DFT results

bare Cu2O(111) surface, C atom (in C5HF6O2; bonded to 3 F and C; one of 2 alike) of reacted hexafluoroacetylacetone (enol) (split into C5HF6O2 (on Cu) and H (on O)), surface coverage 0.81 nm⁻²
functional: r²SCAN+rVV10
remark: another termination may be more stable; the surface is metastable, as it has a lower form; includes a rearrangement of the slab; other products may be lower
shortest bond length C-F: 1.33 Å
longest bond length C-F: 1.35 Å
bond length C-C: 1.54 Å
height above the adsorbate-free surface's top heavy atom: 2.8 Å